- HfSnMnN (space group Cmcm): HISS calculated band gap 0.0 eV